barium sulphide [P63/mmc, #194], +2.25% shear strain between [0001] and [11-20] by DFT-r2SCAN -> computed smallest valence-to-conduction band gap at the same k-point 2.576 eV; vs lab value: unstrained BaS (NaCl type, Fm-3m): smallest direct gap = 3.94 eV (single crystal, 2 K, direct gap at X point)
AlAsIn2P2 [P3m1, #156] by DFT-PBEsol -> computed smallest valence-to-conduction band gap at the same k-point 0.552 eV
calcium thiogallate [I422, #97] by evGW0@r2SCAN -> computed smallest valence-to-conduction band gap at the same k-point 4.930 eV; vs lab value: CaGa2S4 (orthorhombic, Fddd): band gap = 4.2 eV
BiBr6CsSr [P-31c, #163] by DFT-PBEsol -> computed smallest valence-to-conduction band gap at the same k-point 3.752 eV
Ga4AlInN6 [Cmmm], -0.8% uniaxial strain along [001] by evGW0@r2SCAN -> computed smallest valence-to-conduction band gap at the same k-point 2.415 eV
As7PS12 [Pm, #6] by rev-vdW-DF2 -> computed smallest valence-to-conduction band gap at the same k-point 1.155 eV
InMg2O6Sb [R3, #146] by sX-LDA -> computed smallest valence-to-conduction band gap at the same k-point 3.950 eV, optical transition energy (median) 10.78 eV
N3PZn2 [Cmc21, #36], -1.2% uniaxial strain along [100] by DFT-HSE06 -> computed smallest valence-to-conduction band gap at the same k-point 4.984 eV, directional harmonic mean hole mass ⟨1/mh*⟩⁻¹ 0.820 m_e, strain energy per atom 1.402 meV atom⁻¹, σ (uniaxial, tension positive) -3.521 GPa
Be3Ge4MgP8 [C2, #5], -2.25% biaxial strain in the (001) plane, other dimensions held by HSE12 -> computed smallest valence-to-conduction band gap at the same k-point 1.790 eV
HfMgN4Sc2 [P2/m, #10] by sX-LDA -> computed smallest valence-to-conduction band gap at the same k-point 0.403 eV
ordered CsAlSe1.5S0.5 [Pm, #6] by TPSSh -> computed smallest valence-to-conduction band gap at the same k-point 4.070 eV, optical transition energy (median) 7.530 eV
cubic PbTiO3 [Pm-3m] by GW (G0W0@r2SCAN) -> computed smallest valence-to-conduction band gap at the same k-point 3.179 eV, optical transition energy (median) 7.111 eV
RbCaH3 [Pm-3m] by GW (G0W0@PBE) -> computed smallest valence-to-conduction band gap at the same k-point 5.848 eV
B2Ba2CaO6 [R-3m, #166] by WC -> computed smallest valence-to-conduction band gap at the same k-point 4.200 eV
carbon diselenide [Pa-3, #205], at 1 GPa by evGW0@PBEsol -> computed smallest valence-to-conduction band gap at the same k-point 4.147 eV
BGaN2 [P-6m2, #187], at 1 GPa by DSH -> computed smallest valence-to-conduction band gap at the same k-point 3.877 eV